DFT results

gaseous bis(hexafluoroacetylacetonato)palladium (Pd(hfac)2), Pd atom (bonded to 4 O), single molecule in vacuum | PBEsol ΔSCF on r²SCAN+rVV10 geometries (remark: its lab check passed, but lacked some of these elements; functionals disagree widely; less sure for a transition metal in a compound) | core-level Pd 3d5/2 binding-energy shift (relative to Pd bonded to 8 C in gaseous PdCp(allyl)): 1.54 eV